- GeTe (100) [Fm-3m]/Hg3S2Cl2 (100) [I213] heterostructure: r2SCAN+rVV10 with HSE06 band edges valence band offset ΔEv (positive if lower in Hg3S2Cl2) 2.34 eV, conduction band offset ΔEc (positive if lower in Hg3S2Cl2) -0.454 eV
- ZnAl2Te4 (100) [I-4]/BaMgF4 (010) [Cmc21] heterostructure: r2SCAN+rVV10 with HSE06 band edges valence band offset ΔEv (positive if lower in BaMgF4) 3.91 eV, conduction band offset ΔEc (positive if lower in BaMgF4) -3.36 eV